{"compound": "rhombohedral ZrSc7Pt4Zn2", "space_group": "R-3m", "system": "large pair separation", "method": "DFT-r2SCAN", "shortest distance between the two Zr atoms [Å]": 5.606}
{"compound": "ZrRu17", "space_group": "C2/m", "system": "close pair", "method": "DFT-r2SCAN", "shortest distance between the two Zr atoms [Å]": 2.880}